At the DD-r2SCAN + one-dimensional multiphonon theory with HSE06 coupling level, silver replacing indium in bixbyite indium oxide (on the In site with 6 O neighbours at a mean 2.19 Å, net spin 1 μB at charge +1 and 0 μB at charge 0, in a metastable form at charge +1) (remark: other routes probably dominate; depends on where the coupling is taken; such values missed their lab check badly, and real capture can be far faster) shows a σn(T = 300 K) for direct multiphonon capture of an electron at a defect of charge +1 of 3.7e-23 cm².